Formula; Space group; Case; Method; Remark; Defect formation energy [eV]
HfTiPtSe6; P3m1; neutral antisite platinum on the titanium sublattice, 36-atom cell, μ_i = μ_i(pure element); optB88-vdW; doubtful: it includes the strain energy of another functional's geometry; 2.9
Cd6S5Se; P3m1; neutral Cd vacancy (site 6 of 6), 36-atom cell, from the pure elements; WC; doubtful: it includes the strain energy of another functional's geometry; 3.1
Zn2SSe; P3m1; neutral Zn vacancy (site 1 of 6), 36-atom cell, from the pure elements; LDA; doubtful: it includes the strain energy of another functional's geometry; 3.2
NbWMo2S8; P1; neutral vacant sulfur site (site 3 of 8), 24-atom cell, μ_i = μ_i(pure element); MACE-MPA-0 (machine-learned potential); doubtful: it includes the strain energy of another functional's geometry; 2.9
Zr4GaAlC2; P-6m2; neutral vacant zirconium site (site 2 of 2), 32-atom cell, μ_i = μ_i(pure element); PBE; -; 5.5
KCdSb; P4/nmm; neutral vacant cadmium site, 24-atom cell, μ_i = μ_i(pure element); PBEsol; -; 1.3
InGaAl4N6; Cm; neutral hydrogen at an interstitial site, 36-atom cell, μ_i = μ_i(pure element); PBEsol; -; 2.2
ζ′-Au5Sn; -; neutral vacant gold site (next to 9 Au and 3 Sn), 24-atom supercell, Au-rich conditions; PBE+D3(BJ); doubtful: it includes the strain energy of another functional's geometry; 0.7
MnP-type iron(III) phosphide; Pnma; neutral carbon at an interstitial site, 32-atom supercell, Fe-rich conditions; MACE-MPA-0 (machine-learned potential); -; 3.0
CdZn2S3; P3m1; neutral vacant zinc site (site 2 of 4), 36-atom cell, μ_i = μ_i(pure element); PET-MAD-S 1.6 (machine-learned potential); -; 4.6
Bi2InSbTe6; -; neutral vacant bismuth site (site 1 of 2) in a sheet, 20-atom cell, μ_i = μ_i(pure element); PBEsol+D3(BJ); doubtful: it includes the strain energy of another functional's geometry; 2.3
Mg4CdZnAs4; P1; neutral antisite zinc on the arsenic sublattice (next to 1 Cd and 6 Mg), 30-atom cell, μ_i = μ_i(pure element); revPBE; doubtful: it includes the strain energy of another functional's geometry; 2.6
HfZr2TiSi4; Pm; neutral vacant hafnium site, 32-atom cell, μ_i = μ_i(pure element); r²SCAN+SOC; doubtful: it includes the strain energy of another functional's geometry; 3.8
wurtzite BP; P63mc; neutral B-on-P antisite, 36-atom cell, P-rich; PBE+D3; doubtful: it includes the strain energy of another functional's geometry; 4.3
Hf4CN2; Cmme; neutral N vacancy (site 2 of 2), 28-atom cell, from the pure elements; PET-MAD-S 1.6 (machine-learned potential); -; 3.9
CoNi3Si8; Pmmm; neutral Ni vacancy (site 2 of 2), 24-atom cell, from the pure elements; PBEsol; -; 2.6
HfPdBi; I4mm; neutral antisite hafnium on the bismuth sublattice, 27-atom cell, μ_i = μ_i(pure element); PBE; -; -0.4
ordered Ge0.1Si0.9; Cm; neutral vacant silicon site (site 1 of 9), 30-atom supercell, Ge-rich conditions; AM05; doubtful: it includes the strain energy of another functional's geometry; 2.9
TiMnPd2Sb2; R3m; neutral antisite palladium on the titanium sublattice, 24-atom cell, μ_i = μ_i(pure element); LDA; -; 1.2
InGa5As5Sb; P3m1; neutral antisite antimony on the gallium sublattice (site 5 of 5), 36-atom cell, μ_i = μ_i(pure element); r2SCAN; -; 2.2
Ni3Zn2O8; P63mc; neutral vacant zinc site (6-fold site), 26-atom cell, μ_i = μ_i(pure element); r2SCAN; -; 6.2
La2O3 (lanthanum(III) oxide); C2/m; neutral vacant oxygen site (4-fold site), -2.4% biaxial (10-10) strain, 30-atom supercell, O-rich conditions; PBEsol; doubtful: it includes the strain energy of another functional's geometry; 6.8
LiTi3Se6; P-3m1; neutral nitrogen at an interstitial site, 30-atom cell, μ_i = μ_i(pure element); PBE+D3(BJ); -; 0.8
Cu3Au-type HfRh3; -; neutral antisite hafnium on the rhodium sublattice, 32-atom supercell, Hf-rich conditions; r2SCAN; -; -1.1
TaWSi4; Cmmm; neutral antisite silicon on the tungsten sublattice, 36-atom cell, μ_i = μ_i(pure element); PET-OMAD-S (machine-learned potential); -; 3.4
TaWSe4; P-6m2; neutral vacant selenium site (next to 3 Ta), 24-atom cell, μ_i = μ_i(pure element); r²SCAN+rVV10; doubtful: it includes the strain energy of another functional's geometry; 2.8
Li8PbO6 (octalithium plumbate); R-3; neutral lithium self-interstitial, 30-atom cell, μ_i = μ_i(pure element); vdW-DF-cx; -; -0.4
2H-molybdenum(IV) selenide; P63/mmc; neutral antisite selenium on the molybdenum sublattice, 24-atom supercell, Mo-rich conditions; SevenNet-0+D3(BJ) (machine-learned potential); -; 4.8
CdTe (cadmium(II) telluride); -; neutral antisite tellurium on the cadmium sublattice, 32-atom supercell, Cd-rich conditions; PW91; doubtful: it includes the strain energy of another functional's geometry; 3.3
GaAlNP; Pmm2; neutral vacant aluminum site, 32-atom cell, μ_i = μ_i(pure element); PBE; -; 3.7
Pt2Si3; P63/mmc; neutral vacant silicon site (6-fold site), 40-atom supercell, Pt-rich conditions; PBE; doubtful; -0.2
ordered IrIn1.25Ga0.75; P-43m; neutral hydrogen at an interstitial site, 48-atom cell, μ_i = μ_i(pure element); r2SCAN; -; 0.3